P-type carriers in portlandite calcium hydroxide was studied in r²SCAN with spin–orbit coupling, where its Seebeck coefficient at 600 K and a carrier concentration of 1e+18 cm⁻³ equals 796 μV K⁻¹, its Seebeck coefficient at 600 K and a carrier concentration of 1e+19 cm⁻³ equals 598 μV K⁻¹, its Seebeck coefficient at 600 K and a carrier concentration of 1e+20 cm⁻³ equals 400 μV K⁻¹ and its Seebeck coefficient at 600 K and a carrier concentration of 1e+21 cm⁻³ equals 213 μV K⁻¹.
Within r²SCAN with spin–orbit coupling, p-type carriers in ZnAlAsSe (space group R3m, rhombohedral) is found to have a Seebeck coefficient at 600 K and a carrier concentration of 1e+18 cm⁻³ of 583 μV K⁻¹, a Seebeck coefficient at 600 K and a carrier concentration of 1e+19 cm⁻³ of 388 μV K⁻¹, a Seebeck coefficient at 600 K and a carrier concentration of 1e+20 cm⁻³ of 214 μV K⁻¹ and a Seebeck coefficient at 600 K and a carrier concentration of 1e+21 cm⁻³ of 92 μV K⁻¹.
P-type carriers in cubic cadmium peroxide was studied in r²SCAN with spin–orbit coupling, where its Seebeck coefficient at 600 K and a carrier concentration of 1e+18 cm⁻³ equals 734 μV K⁻¹, its Seebeck coefficient at 600 K and a carrier concentration of 1e+19 cm⁻³ equals 536 μV K⁻¹, its Seebeck coefficient at 600 K and a carrier concentration of 1e+20 cm⁻³ equals 341 μV K⁻¹ and its Seebeck coefficient at 600 K and a carrier concentration of 1e+21 cm⁻³ equals 172 μV K⁻¹.
Conduction electrons in beta-Sr2GeN2 was studied in r²SCAN with spin–orbit coupling (remark: The undoped crystal's own electrons and holes change the coefficient by 10 μV/K or more up to 10²⁰ per cm³ at 300 K, up to 10²⁰ at 600 K and up to 10²⁰ at 900 K, and the second set's often at heavier doping and lower temperature too. Those values hang on the overlap, and on giving electrons and holes the same relaxation time. r2SCAN can close a real gap. HSE06 gives these bands a gap of 0.01 eV), where its Seebeck coefficient at 600 K and a carrier concentration of 1e+18 cm⁻³ equals -20 μV K⁻¹, its Seebeck coefficient at 600 K and a carrier concentration of 1e+19 cm⁻³ equals -24 μV K⁻¹, its Seebeck coefficient at 600 K and a carrier concentration of 1e+20 cm⁻³ equals -57 μV K⁻¹ and its Seebeck coefficient at 600 K and a carrier concentration of 1e+21 cm⁻³ equals -43 μV K⁻¹.
Conduction electrons in Ag2GaBS4 (space group I-4, tetragonal) was studied in r²SCAN with spin–orbit coupling, where its Seebeck coefficient at 600 K and a carrier concentration of 1e+18 cm⁻³ equals -392 μV K⁻¹, its Seebeck coefficient at 600 K and a carrier concentration of 1e+19 cm⁻³ equals -203 μV K⁻¹ and its Seebeck coefficient at 600 K and a carrier concentration of 1e+20 cm⁻³ equals -69 μV K⁻¹.
P-type carriers in P2TeO6F2 (space group P-3, trigonal) was studied in r²SCAN with spin–orbit coupling, where its Seebeck coefficient at 600 K and a carrier concentration of 1e+18 cm⁻³ equals 740 μV K⁻¹, its Seebeck coefficient at 600 K and a carrier concentration of 1e+19 cm⁻³ equals 542 μV K⁻¹, its Seebeck coefficient at 600 K and a carrier concentration of 1e+20 cm⁻³ equals 345 μV K⁻¹ and its Seebeck coefficient at 600 K and a carrier concentration of 1e+21 cm⁻³ equals 159 μV K⁻¹.
Electrons in HgIn2Se4 (space group I-4) was studied in r²SCAN with spin–orbit coupling, where its Seebeck coefficient at 600 K and a carrier concentration of 1e+18 cm⁻³ equals -318 μV K⁻¹, its Seebeck coefficient at 600 K and a carrier concentration of 1e+19 cm⁻³ equals -144 μV K⁻¹ and its Seebeck coefficient at 600 K and a carrier concentration of 1e+20 cm⁻³ equals -47 μV K⁻¹.
Within HSE06 with spin–orbit coupling, p-type carriers in Mg3HgS4 (space group Pmn21, orthorhombic) is found to have a Seebeck coefficient at 600 K and a carrier concentration of 1e+18 cm⁻³ of 731 μV K⁻¹, a Seebeck coefficient at 600 K and a carrier concentration of 1e+19 cm⁻³ of 533 μV K⁻¹, a Seebeck coefficient at 600 K and a carrier concentration of 1e+20 cm⁻³ of 339 μV K⁻¹ and a Seebeck coefficient at 600 K and a carrier concentration of 1e+21 cm⁻³ of 163 μV K⁻¹.
Within HSE06 with spin–orbit coupling, p-type carriers in cadmium selenide (space group R3m, rhombohedral) is found to have a Seebeck coefficient at 600 K and a carrier concentration of 1e+18 cm⁻³ of 600 μV K⁻¹, a Seebeck coefficient at 600 K and a carrier concentration of 1e+19 cm⁻³ of 403 μV K⁻¹, a Seebeck coefficient at 600 K and a carrier concentration of 1e+20 cm⁻³ of 213 μV K⁻¹ and a Seebeck coefficient at 600 K and a carrier concentration of 1e+21 cm⁻³ of 75 μV K⁻¹.
Holes in CaCu2S2 (space group P-3m1) was studied in HSE06 with spin–orbit coupling, where its Seebeck coefficient at 600 K and a carrier concentration of 1e+18 cm⁻³ equals 667 μV K⁻¹, its Seebeck coefficient at 600 K and a carrier concentration of 1e+19 cm⁻³ equals 469 μV K⁻¹, its Seebeck coefficient at 600 K and a carrier concentration of 1e+20 cm⁻³ equals 278 μV K⁻¹ and its Seebeck coefficient at 600 K and a carrier concentration of 1e+21 cm⁻³ equals 113 μV K⁻¹.
Within r²SCAN with spin–orbit coupling, p-type carriers in CuNb13O33 (space group C2/m, monoclinic) (remark: The undoped crystal's own electrons and holes change the coefficient by 10 μV/K or more up to 10¹⁹ per cm³ at 900 K, and the second set's often at heavier doping and lower temperature too. Those values, of which some even have their sign reversed, hang on the gap, and on giving electrons and holes the same relaxation time. r2SCAN usually makes a gap too narrow. HSE06 gives these bands a gap of 1.96 eV; The holes are so heavy that they may hop rather than move in bands, which the calculation assumes) is found to have a Seebeck coefficient at 600 K and a carrier concentration of 1e+18 cm⁻³ of 658 μV K⁻¹, a Seebeck coefficient at 600 K and a carrier concentration of 1e+19 cm⁻³ of 463 μV K⁻¹, a Seebeck coefficient at 600 K and a carrier concentration of 1e+20 cm⁻³ of 262 μV K⁻¹ and a Seebeck coefficient at 600 K and a carrier concentration of 1e+21 cm⁻³ of 60 μV K⁻¹.
Holes in Zr2Pt2InSb (space group I-42d) was studied in r²SCAN with spin–orbit coupling (remark: The undoped crystal's own electrons and holes change the coefficient by 10 μV/K or more up to 10¹⁹ per cm³ at 900 K, and the second set's often at heavier doping and lower temperature too. Those values hang on the gap, and on giving electrons and holes the same relaxation time. HSE06 gives these bands a gap of 1.16 eV), where its Seebeck coefficient at 600 K and a carrier concentration of 1e+18 cm⁻³ equals 649 μV K⁻¹, its Seebeck coefficient at 600 K and a carrier concentration of 1e+19 cm⁻³ equals 452 μV K⁻¹, its Seebeck coefficient at 600 K and a carrier concentration of 1e+20 cm⁻³ equals 258 μV K⁻¹ and its Seebeck coefficient at 600 K and a carrier concentration of 1e+21 cm⁻³ equals 94 μV K⁻¹.